DFT results

(110)-oriented tetragonal PtRh$_4$Ta$_5$ surface (P4/mmm), slab thickness = 8.0 Å; DFT (LDA); work function 4.42 eV
BaAg2BSe4 (I-42m), (100) surface, 17.0 Å film; r²SCAN+D3(BJ)+SOC; work function 5.26 eV
(001)-oriented tetragonal MnTa$_2$ surface (I4/mmm), slab thickness = 4.8 Å; HSE03; work function 3.88 eV
dihafnium silicide, (100)-oriented film, ~10 Å thick, outermost Hf replaced by Nb; DFT-HSE06 (remark: doubtful: this k-mesh is coarse for a metal); work function 3.68 eV
(100)-oriented orthorhombic NbW$_2$ surface (Cmmm), slab thickness = 6.4 Å; DFT-r2SCAN; work function 4.06 eV
(110)-oriented cubic FeRuSnZr surface (F$\bar{4}$3m), slab thickness = 8.9 Å; r²SCAN+rVV10; work function 4.24 eV
CuSn2, (001) film, about 12 Å thick, with In for the outermost Sn; DFT-HSE06; work function 4.24 eV
(10$\bar{1}$0)-oriented hexagonal BaSe$_3$Ta surface (P6$_3$/mmc), slab thickness = 6.1 Å; GAM; work function 2.93 eV
Y5PtZn4 (P4/mmm), (110) surface, 10.0 Å film; DFT-r2SCAN; work function 3.45 eV
(001)-oriented tetragonal In$_4$Rh surface (P4/mmm), slab thickness = 12.0 Å; TASK; work function 3.55 eV
Nb$_2$Ta, (001)-oriented film, ~10 Å thick, outermost Nb replaced by V; DFT-PBEsol; work function 3.61 eV
(10$\bar{1}$1)-oriented trigonal dititanium nitride surface (P$\bar{3}$1m), slab thickness = 9.7 Å; vdW-DF2; work function 3.49 eV
(110)-oriented tetragonal S$_4$Ti$_5$ surface (I4/m), slab thickness = 6.6 Å; DFT-r2SCAN; work function 3.51 eV
MoRu$_2$, (0001)-oriented film, ~13 Å thick, outermost Ru replaced by Fe; DFT-r2SCAN; work function 4.43 eV
SrY3In2 (Pmc21), (110) surface, 4.7 Å film; DFT-HSE06; work function 3.21 eV
Ag$_3$Mg, (0001)-oriented film, with a thickness of about 7 Å; DFT-r2SCAN (remark: doubtful); work function 4.31 eV
CoPt2Ni4, (100) film, about 8 Å thick (on the ordered crystal's own axes), with Au for the outermost Pt; DFT-HSE06 (remark: doubtful); work function 4.56 eV
Hf2TiC2 (C2/m), (010) surface, 9.2 Å film; DFT-PBEsol; work function 3.80 eV
(11$\bar{2}$0)-oriented trigonal AgIr$_2$Mg$_6$ surface (P$\bar{3}$m1), slab thickness = 9.1 Å; DFT-HSE06; work function 3.93 eV
(100)-oriented orthorhombic CsCu$_5$Se$_3$ surface (Pmma), slab thickness = 19.8 Å; vdW-DF2; work function 4.45 eV
(100)-oriented tetragonal Ag$_8$Au surface (I4/mmm), slab thickness = 17.2 Å; DFT-PBEsol; work function 4.33 eV
(010)-oriented orthorhombic Au$_4$GeZn surface (Fddd), slab thickness = 8.9 Å; HSEsol; work function 5.01 eV
(001)-oriented triclinic Ca$_3$RhSr surface (P$\bar{1}$), slab thickness = 7.0 Å; DFT-r2SCAN; work function 2.61 eV
(100)-oriented orthorhombic Hf$_2$PdSi$_2$ surface (Immm), slab thickness = 5.7 Å; r²SCAN+SOC; work function 4.09 eV